Calculated properties

compound	symmetry	case	functional	remark	result
SrAgAl2Si	Imm2	(010)-oriented surface, film 4.4 angstroms in thickness	HSE06 hybrid DFT	-	D(E) averaged from about 0.2 eV below to about 0.2 eV above EF 0.177 states/eV per atom
BaSr2Sc2O6	I4/mmm	-	r2SCAN meta-GGA	-	ΔEf -3.34 eV per atom
Ti4Nb4Ir	I4/mmm	(110)-oriented surface, film 13.6 angstroms in thickness	DFT-LDA	-	D(E) averaged from about 0.2 eV below to about 0.2 eV above EF 1.366 states/eV per atom
Ca2HfPt7P3	I-4m2	point defect Vac_Pt^{×} (site 1 of 4), 26-atom cell, chemical potentials of the pure elements	r2SCAN meta-GGA	-	formation energy E_f 2.04 eV
La3IrPd2Sn3	P-62m	neutral La interstitial, 27-atom cell	r2SCAN meta-GGA	-	D(E) averaged from about 0.4 eV below to about 0.4 eV above EF 0.439 states/eV per atom
Mg2LaZn4	I4/mmm	(100)-oriented surface, film 6.9 angstroms in thickness	HSE06 hybrid DFT	doubtful	D(E) averaged from about 0.2 eV below to about 0.2 eV above EF 0.669 states/eV per atom
BaBiS2F	P4/nmm	(100)-oriented surface, film 4.2 angstroms in thickness	r2SCAN meta-GGA	-	surface energy γ 0.32 J/m^2
CaAg3Ga3	P2_1/m	-	HSE06 hybrid DFT	-	calculated energy gap 0.00 eV